## CoCu4Nb (F-43m, #216), under biaxial strain of +3% in the (001) plane, other dimensions fixed
LDA results
remark: doubtful: the average over energy may be far from the value at the Fermi level itself, and can even change the other way
density of states within about 0.2 eV of the Fermi level: 0.420 states/eV per atom

## TaP (tantalum phosphide) (Cmcm, #63)
TM results
density of states within about 0.2 eV of the Fermi level: 0.465 states/eV per atom
mean Fermi velocity: 4.790 10⁵ m/s

## CuEu2H6 (P-3m1, #164)
HSE06 results
density of states within about 0.2 eV of the Fermi level: 0.181 states/eV per atom
spin polarisation near the Fermi level: 41.35 %
largest spin moment on one atom: 6.695 μB

## SnTi2W (Cmcm, #63)
r2SCAN results
density of states within about 0.2 eV of the Fermi level: 0.341 states/eV per atom

## CeN (Fm-3m), +1% biaxial strain in the (111) plane, other dimensions held
PBEsol results
density of states within about 0.2 eV of the Fermi level: 1.303 states/eV per atom
mean Fermi velocity: 2.198 10⁵ m/s
energy relative to the unstrained cell: 3.383 meV/atom
mean in-plane stress, positive in tension: 3.684 GPa

## NbSSe5Sn2 (P3m1, #156)
rev-vdW-DF2 results
density of states within about 0.2 eV of the Fermi level: 0.299 states/eV per atom

## Hf3Cu4SiGe (P-6)
PBEsol results
density of states within about 0.2 eV of the Fermi level: 0.325 states/eV per atom

## TiRuIr2Si5 (P3m1)
r2SCAN-L results
density of states within about 0.2 eV of the Fermi level: 0.466 states/eV per atom

## AlCa2Cu3Ga4 (P-4m2, #115)
optB88-vdW results
density of states within about 0.2 eV of the Fermi level: 0.418 states/eV per atom

## SeSiTa2Te (P3m1, #156), +2% uniaxial strain parallel to [1-100]
LDA results
density of states within about 0.2 eV of the Fermi level: 0.283 states/eV per atom

## Hg2PbSSe2 (P3m1, #156)
vdW-DF-cx results
density of states within about 0.2 eV of the Fermi level: 0.136 states/eV per atom

## Gd2BiO2 (I4/mmm), +2% biaxial strain in the (001) plane
PBEsol results
density of states within about 0.2 eV of the Fermi level: 0.146 states/eV per atom
spin polarisation near the Fermi level: -9.61 %
largest spin moment on one atom: 6.836 μB
energy relative to the unstrained cell: 8.310 meV/atom
mean in-plane stress, positive in tension: 3.193 GPa

## Bi2Cs2Lu2S (I4/mmm, #139)
SCAN+rVV10 results
density of states within about 0.2 eV of the Fermi level: 0.250 states/eV per atom

## TiVPd4 (C2/m)
r2SCAN+SOC results
density of states within about 0.2 eV of the Fermi level: 0.855 states/eV per atom

## GaMg2NiO6 (R3, #146), under biaxial strain of +1% in the (0001) plane, other dimensions fixed
GAM results
density of states within about 0.2 eV of the Fermi level: 0.548 states/eV per atom
spin polarisation near the Fermi level: -87.60 %
largest spin moment on one atom: 0.192 μB

## AlAu6La2 (P-3m1, #164), +0.8% uniaxial strain parallel to [0001]
r2SCAN results
density of states within about 0.2 eV of the Fermi level: 0.417 states/eV per atom
energy relative to the unstrained cell: 0.312 meV/atom
uniaxial stress, positive in tension: 0.466 GPa